Computed values

Within r²SCAN, LiMgAgZn (F-43m) is found to have an electrical resistivity at 300 K of 6 μΩ·cm. Within r²SCAN, LuBe5 (P6/mmm) is found to have an electrical resistivity at 300 K of 11 μΩ·cm. KAu2Zn3 (P6/mmm) was studied in PBEsol, where its electrical resistivity at 300 K equals 14 μΩ·cm. Zr2Ge2SbTe (P4mm) was studied in r²SCAN, where its electrical resistivity at 300 K equals 33 μΩ·cm.